Formula; Space group; Case; Functional; Remark; Result
orthorhombic Al2Ba3Si2; Immm, orthorhombic; (100) slab, 6.4 Å thin film; DFT-PBE; -; calculated energy gap 0.00 eV
SnGeSeTe; Pmc21; sheet, 1 layer; DFT-PBE; doubtful; ionization potential (IP) 4.15 eV
orthorhombic CdNa; Pmmn, orthorhombic; (010) slab, 5.2 Å thin film; PET-OMAD-S (machine-learned potential); -; E_surf 0.32 J/m2
rutile manganese(II) fluoride; -; Fe on the Mn site, site fraction 1/8; r²SCAN+rVV10; -; "net spin magnetization integrated over the cell 1 Bohr magnetons; largest on-site spin moment 4.212 Bohr magnetons"
trigonal ZnHgCdS3; P3m1, trigonal; neutral Zn vacancy (site 1 of 2), 36-atom supercell; DFT-PBE; -; "average nearest-neighbor outward relaxation at the defect site 0.137 Å; largest displacement magnitude among host-lattice atoms 0.265 Å"
tetragonal Cu2Co; I4/mmm, tetragonal; (001) slab, 11.0 Å thin film; DFT-PBEsol; -; "mean nearest-neighbor separation 2.449 Å; geometric slab thickness excluding atomic radii 9.062 Å; minimum interatomic distance 2.449 Å"
monoclinic Al2AsN; Cm, monoclinic; Ga on the Al site (site 3 of 4), site fraction 1/16; DFT-r2SCAN; -; "lattice parameter a 12.91 Å; unit-cell edge length b 3.557 Å; unit cell dimension c 6.123 Å; mean shortest interatomic distance from the doping site 1.992 Å; atomic volume change ΔΩ/Ω0 0.097 %"
orthorhombic SnZnTi2; Pmmm, orthorhombic; neutral Zn vacancy, 32-atom supercell; DFT-r2SCAN; -; DOS within ~0.4 eV of EF 0.727 states/eV per atom